Calculated properties

Formula  Space group  Case  Theory  ΔE_sub [eV]
Cu2CoSnSe4 (copper cobalt tin selenide)  I-42m, tetragonal  Ge-on-Sn substitution (Ge_Sn), substitution level 1/4  DFT-PBEsol  0.28
ZrTi2V3C6  C2/m  Mn substituting for Ti, 1 in 4  DFT-r2SCAN  2.87